{"compound": "N₂ on a Si(100)-(2×1) slab whose dimer atoms each carry one Cl", "system": "coverage 0.85 × 10¹⁴ cm⁻², molecular state", "method": "RPBE-D3//r2SCAN+rVV10", "remark": "not checked against measurements", "ΔE_ads (negative means binding) [eV]": -0.10}
{"compound": "AlMe2(OiPr) adsorbed on α-cristobalite SiO2(101) with 4.9 single silanols per nm²", "system": "coverage 0.61 × 10¹⁴ cm⁻², molecular state", "method": "RPBE-D3//r2SCAN+rVV10", "remark": "the same calculation in r2SCAN+rVV10 missed its lab check; counts from the monomer, though the vapour can be largely dimers", "ΔE_ads (negative means binding) [eV]": -1.33}
{"compound": "AlEt3 adsorbed on amorphous Al2O3 with 7.2 F per nm²", "system": "coverage 0.90 × 10¹⁴ cm⁻², molecular state", "method": "ωB97M-V//r2SCAN+rVV10", "remark": "not checked against measurements; partly dissociated, with a bond stretched by over 18%; one small patch, and a learned potential made the glass; counts from the monomer, though the vapour can be largely dimers; the surface is metastable, as it has a lower form; a bond of the surface opens", "ΔE_ads (negative means binding) [eV]": -1.70}
{"compound": "tBuCOOH adsorbed on amorphous HfO2 with 6.7 OH per nm²", "system": "coverage 0.84 × 10¹⁴ cm⁻², molecular state", "method": "r2SCAN+rVV10", "remark": "not checked against measurements; one small patch, and a learned potential made the glass; at best metastable, as a reacted form is lower in r2SCAN+rVV10", "ΔE_ads (negative means binding) [eV]": -1.58}